Q: What does r2SCAN give for Na2BaTiO4 (I-42m)?
A: The shortest Ti–O bond length is 1.83 Å, the shortest Na–O bond length is 2.26 Å and the shortest Ba–O bond length is 2.80 Å.

Q: What does r²SCAN+rVV10 give for AgMnTe2 (silver manganese telluride) (Ibam, No. 72)?
A: The shortest Mn–Te bond length is 2.68 Å and the shortest Ag–Te bond length is 2.84 Å.

Task: estimate the r2SCAN result for Rh3In3Ga (R-3m).
Answer: shortest Rh–Ga bond length 2.70 Å and shortest Rh–In bond length 2.70 Å

Task: estimate the r²SCAN+U result for RaCeMn2O5 (radium cerium manganese oxide) (P4/mmm, No. 123).
Answer: shortest Mn–O bond length 2.04 Å, shortest Ce–O bond length 2.49 Å and shortest Ra–O bond length 2.85 Å